(110) Y3Cu2Zn4 surface (No. 12), t_film = 7.9 Å; r2SCAN+SOC (remark: doubtful: it includes the strain energy of another functional's geometry); surface energy: 1.29 J/m2
SrZn2AlSi (I4mm), (100) surface, 4.2 Å film; SG4 (remark: doubtful: it includes the strain energy of another functional's geometry); surface energy: 1.04 J/m2
(11-20) PbGeTeO6 surface (No. 149), t_film = 7.7 Å; r2SCAN+rVV10; surface energy: 1.23 J/m2
(11-20) ordered Hg0.5Zn0.5O surface (No. 166), t_film = 8.0 Å; DFT (LDA) (remark: doubtful: it includes the strain energy of another functional's geometry); surface energy: 0.68 J/m2